Computed values

compound, space group, case, functional, remark, result
hexagonal As1 Cd2 I1, P6̄m2, at 1 GPa, PBE, -, DOS near EF (about ±0.2 eV) 0.228 states/eV per atom; average vF 4.872 10⁵ m/s
orthorhombic Br2 Cu2 S1, Pmmm, -, LDA, -, DOS near EF (about ±0.2 eV) 0.868 states/eV per atom
FeCoNi, P3m1, +1% biaxial strain in the (0001) plane, PBE, -, DOS near EF (about ±0.2 eV) 1.266 states/eV per atom; average vF 2.362 10⁵ m/s; spin polarisation of the electronic states near the Fermi level -74.21 %; largest local magnetic moment (spin contribution) 2.522 Bohr magnetons; strain-induced change in total energy 2.696 meV/atom; mean in-plane normal stress in the tension-positive convention 3.697 GPa
hexagonal rubidium graphite (RbC₈), P6/mmm, -, LDA, -, DOS near EF (about ±0.2 eV) 0.235 states/eV per atom
rhombohedral Al2 C2 Sc2 Sn1, R3m, -, r2SCAN, -, DOS near EF (about ±0.2 eV) 0.378 states/eV per atom
HfZrNbS6, P3m1, -2.4% biaxial strain in the (0001) plane, PBE+D3(BJ), -, DOS near EF (about ±0.2 eV) 0.277 states/eV per atom; strain-induced change in total energy 13.78 meV/atom; mean in-plane normal stress in the tension-positive convention -4.568 GPa
tetragonal Ge2 Hf1 Ta1, P4/mmm, -, rSCAN, -, DOS near EF (about ±0.2 eV) 0.478 states/eV per atom; average vF 5.319 10⁵ m/s
ZrW2VSi4, Pmm2, at 4 GPa, r2SCAN, -, DOS near EF (about ±0.2 eV) 0.459 states/eV per atom
hexagonal C2 Nb1 Si1, P6₃mc, -, PBE, -, DOS near EF (about ±0.2 eV) 0.439 states/eV per atom
simple cubic tin, -, -, SCAN, -, DOS near EF (about ±0.2 eV) 0.538 states/eV per atom; average vF 13.69 10⁵ m/s
SnZr3Ge4, P-43m, -, PBE, doubtful, DOS near EF (about ±0.2 eV) 0.298 states/eV per atom
rhombohedral Co3 Ni1 Si4, R3, uniaxially strained by -1.2% along [0001], PBE, -, DOS near EF (about ±0.2 eV) 0.379 states/eV per atom
tetragonal Hf1 Nb1 O4, P4̄m2, uniaxially strained by +1% along [001], PBEsol, -, DOS near EF (about ±0.2 eV) 0.651 states/eV per atom; strain-induced change in total energy 0.714 meV/atom; uniaxial tensile stress (negative in compression) 2.819 GPa
HfSi2, Fm-3m, -, LDA, -, DOS near EF (about ±0.2 eV) 0.677 states/eV per atom; average vF 4.401 10⁵ m/s
tetragonal O6 Ru1 Sr2 Zr1, P4/mmm, at 8 GPa, r2SCAN, -, DOS near EF (about ±0.2 eV) 0.186 states/eV per atom
rock-salt niobium carbide, Fm3̄m, -, LDA, -, DOS near EF (about ±0.2 eV) 0.351 states/eV per atom; average vF 8.350 10⁵ m/s
tetragonal C1 N2 Nb3 Ru1, I4mm, -, PW91, -, DOS near EF (about ±0.2 eV) 0.577 states/eV per atom
orthorhombic Cd4 S2 Se1 Te1, Pmmm, -, PBEsol+SOC, -, DOS near EF (about ±0.2 eV) 0.171 states/eV per atom
tetragonal silicon diselenide (SiSe₂), P4₂/mnm, -, PBEsol, -, DOS near EF (about ±0.2 eV) 0.220 states/eV per atom
CsCl-type PdIn, -, uniaxially strained by -1% along [001], PBEsol, -, DOS near EF (about ±0.2 eV) 0.352 states/eV per atom; average vF 10.34 10⁵ m/s; strain-induced change in total energy 0.294 meV/atom; uniaxial tensile stress (negative in compression) -0.475 GPa
orthorhombic La1 Li1 P2 Pb1, Pmmm, uniaxially strained by +1.5% along [100], PBEsol+D3(BJ), -, DOS near EF (about ±0.2 eV) 0.302 states/eV per atom
hexagonal B2 Co3 Y1, P6/mmm, "under biaxial strain of +3% in the (0001) plane, other dimensions fixed", PBE, -, DOS near EF (about ±0.2 eV) 0.588 states/eV per atom; strain-induced change in total energy 26.40 meV/atom; mean in-plane normal stress in the tension-positive convention 12.31 GPa
TiPtSi4, Amm2, -, r2SCAN, -, DOS near EF (about ±0.2 eV) 0.468 states/eV per atom
cubic Au1 Bi1 Li2, F4̄3m, -, PBEsol, -, DOS near EF (about ±0.2 eV) 0.122 states/eV per atom